DFT (r2SCAN) gives the point defect Ga_Sn in orthorhombic SnZnCrSe₄ (Imma) (1 in 4) a substitution energy of -0.8 eV. DFT (r2SCAN) gives the point defect Bi_Te (site 3 of 3) in trigonal HfZr₂Se₃Te₃ (P3m1) (1 in 12) (remark: doubtful: it includes the strain energy of another functional's geometry) a substitution energy of 1.7 eV.